r2SCAN+U gives CuMg₆ZnO₈ [P4/mmm] an EFG Vzz (Cu) of 17.7 ×10²¹ V/m², an EFG asymmetry parameter η at the Cu site of 0.00, an absolute value of the nuclear quadrupole coupling constant of copper of 94.4 MHz, a highest nuclear quadrupole resonance frequency of copper of 47.2 MHz, an EFG Vzz (Zn) of 1.05 ×10²¹ V/m² and an EFG asymmetry parameter η at the Zn site of 0.00.
r²SCAN predicts that YPd₉Zn₂ [P4/mmm] has a reflectance trough wavelength of 610 nm and a reflectance at the dip of 51 %.
r²SCAN gives C14 Laves phase HoRe₂ a spectral reflectance R(λ) at 450 nm of 55 %, a spectral reflectance R(λ) at 550 nm of 60 %, a spectral reflectance R(λ) at 633 nm of 66 % and a spectral reflectance R(λ) at 650 nm of 66 %.
r²SCAN gives Ni₈As₂P [C2/m] a 3p orbital population per P atom (occupied states) of 3.8 and a DOS-weighted average of E − EF over occupied P 3p states of -6.01 eV.
HSE gives K₂CeCdS₄ [P2/m] a calculated VBM–CBM gap of 1.87 eV.
r²SCAN predicts that Zn₅Ga₆ [C2/m] has a spectral reflectance R(λ) at 450 nm of 80 %, a spectral reflectance R(λ) at 550 nm of 79 %, a spectral reflectance R(λ) at 633 nm of 77 % and a spectral reflectance R(λ) at 650 nm of 77 %.
r²SCAN predicts that Sc6RuZn5 [Cmmm] has a DOS at the Fermi level of 0.65 per eV per atom.
r²SCAN gives Mg₃IrCu [Cmcm] a dNN(Mg–Ir) of 2.63 Å and a dNN(Mg–Cu) of 2.65 Å.